We ran r2SCAN meta-GGA on Ti2TaMo [F-43m, cubic] and found that its volume magnetization μ0M is 0.38 T and its spin polarization at the Fermi level is 30 %.

We ran r2SCAN meta-GGA on La2Ru3Al [P63/mmc, hexagonal] and found that its volume magnetization μ0M is 0.20 T and its spin polarization at the Fermi level is -12 %.